Calculated properties

Compound & Symmetry & System & Theory & Number of vacant Ga sites left & Number of vacant N sites left & Number of atoms left out of place (interstitial, shifted or on another element's site) & Number of atoms that took a like atom's site & Final distance of the struck atom from its site [Å] \\
\hline
GaN & P63mc & recoiling N atom, wurtzite structure, bonded to 4 Ga, 192-atom cell at 0 K, kicked about 3° off the line of one of its bonds, towards that neighbour, 3° from pointing at a bonded neighbour, 71° from the c axis, on a line that passes 0.1 Å from the Ga atom 1.9 Å ahead, one trajectory after a recoil of 29.7 eV & r²SCAN molecular dynamics & 0.00 & 1 & 2 & 0.00 & 4.4 \\